[r²SCAN] FeCo3Pd2(11-20) surface (P3m1, no. 156), thickness t = 3.9 Å (remark: doubtful): spin polarisation of the electronic states near the Fermi level = -64.48 %
[r²SCAN] Sr4RuFe3O12 (P4/mmm, no. 123), neutral O interstitial (O_{i}), periodic cell with 40 atoms: spin polarisation of the electronic states near the Fermi level = 46.47 %, largest on-site spin moment = 3.681 Bohr magnetons
[PBEsol] HfZr4Co5 (P4/mmm), Y substituting for Zr (site 1 of 2), 1 in 16 (remark: doubtful: the average over energy may be far from the value at the Fermi level itself, and can even change the other way): spin polarisation of the electronic states near the Fermi level = -1.89 %
[r²SCAN] beta-Ti3Au, Mn substituting for Ti (Mn_{Ti}), 1 out of 24: spin polarisation of the electronic states near the Fermi level = -0.85 %, total spin moment m_s of the cell = 1.001 Bohr magnetons, largest on-site spin moment = 3.400 Bohr magnetons